Simulation summary

Formula & Symmetry & Case & Method & Remark & Result \\
\hline
TiN(001)/P4mm-PbZr0.5Ti0.5O3(001)/TiN(001) capacitor under short-circuit boundary conditions & - & 16 cation planes thick, ending in (Zr,Ti)O2 below and PbO above, ordered alloy, rock-salt TiN strained to fit the film, abrupt single-domain model, polarized toward the top interface, at the interface that the polarization points toward & r2SCAN+rVV10 & not checked against measurements; the electrode is strained by up to 5.5% & interface distance d from the film's terminal cations to the electrode's first atomic layer 2.89 Å; electrode rumpling (first atomic layer) 0.18 Å; areal Bader charge density of the nearer half of the electrode 0.34 e/nm²; average Bader charge of the film's outermost O atoms -1.23 e; maximum protrusion of film oxygen beyond the film's outermost cations -0.26 Å \\
bare monoclinic HfO2(001) & - & surface Hf atom (bonded to 5 O, and to N of the adsorbate; 0.6 Å below the adsorbate-free surface's top heavy atom; one of 2 alike) beside intact adsorbed Hf(NMe2)4, coverage 0.95 per nm² & HSE06 ΔSCF on r2SCAN+rVV10 geometries & its lab check passed, but had no case like this; the surface is metastable, as it has a lower form; partly dissociated, with a bond stretched by over 18%; includes a rearrangement of the slab; its calibration, in a metal, may not carry over; less sure for a transition metal in a compound & Hf 4f7/2 binding energy (referenced to the vacuum level of the adsorbate-free surface, calibrated to one measured line) 21.75 eV \\
alpha-Al2O3 & R-3c & F on O's site next to Mg on Al's site, charge +1, spin 1/2, about C1 symmetry, nucleus: F with 2 Al at 1.88 to 2.06 Å and 1 Mg at 1.93 Å, part of the defect, 4.11 Å from the atom with the most spin & r2SCAN on HSE06 geometries & HSE06, which gave the structure, may spread the hole too far & Voronoi spin population of the atom 0.000 electrons \\
interstitial O near the interface of amorphous HfO2 on amorphous SiO2 & - & 5.3 Å into the amorphous HfO2 from interface 1, bonded to 2 O at charge +2, bonded to 3 Hf at charge -2 & TASK & one site in one model; a metastable level in HSE06; the glass itself may hold the carrier; the defect moves or rebonds away from this site; not converged with the cell's size; the same calculation in HSE06 missed its lab check & +1/0 CTL referenced to the VBM of amorphous HfO2 0.34 eV \\